Calculated properties

According to RPBE//r2SCAN+rVV10, initially bare GaN(10-10), after replacing 2.0 N per nm² by 3 F each (0.99 nm² cell) has a change in vacuum level on surface modification, aligned to the potential in the slab interior of 2.39 eV.
According to rev-vdW-DF2//r2SCAN+rVV10, tetragonal SrTiO₃(001) with a TiO₂ top layer, initially bare, after 14.9 HCl per nm² are adsorbed (periodic surface cell, 1.21 nm² in area) (remark: a rebuilt layer, which a real surface needn't reach) has a change in vacuum level on surface modification, aligned to the potential in the slab interior of 2.26 eV.
According to r2SCAN+rVV10, a rearranged form of bare monoclinic ZrO2(001), after adsorbing 2.8 HCl per nm² (1.07 nm² cell) (remark: a rebuilt layer, which a real surface needn't reach) has a change in vacuum level on surface modification, aligned to the potential in the slab interior of 0.03 eV.
At the r2SCAN+rVV10 level, initially bare monoclinic WO3(001), after adsorbing 5.5 HCl per nm² (1.08 nm² cell) shows a change in vacuum level on surface modification, aligned to the potential in the slab interior of -0.09 eV.